Q: What does PBEsol give for Na2HgBr2Cl2 (Cmmm) (remark: doubtful: the cell and its end members may not have kept one structure)?
A: The alloy formation enthalpy from the Cmmm parent compounds Na2HgBr4 and Na2HgCl4 is -14.89 meV/atom.